Formula, System, Method, Remark, d(Si–F) between the attacked and leaving atoms [angstrom], Si–Br distance (attacked atom to the molecule's Br) [angstrom], Separation between the incoming molecule's Br and the transferred H [angstrom], F(leaving)–H(transferred) distance [angstrom]
7 at.% F-doped silica glass (SiOF) modeled as Si36F8O68, "reaction Si-F + HBr → Si-Br + HF of one molecule with one Si-F bond, at one 1.58 Å bond picked for a low product, with the attacked Si bonded to 1 F and 3 O, and the leaving F to 1 Si, with the molecule beside it, before it reacts", r²SCAN+rVV10, the glass is a bond-switching model, 1.58, 5.00, 1.43, 2.14